{"compound": "Mn₂HfTeO₈", "space_group": "No. 65", "system": "spins ferromagnetic", "method": "mBEEF", "net spin moment [μB per atom]": 0.51}
{"compound": "FePO", "space_group": "No. 14", "method": "DFT-LDA", "net spin moment [μB per atom]": 0.33}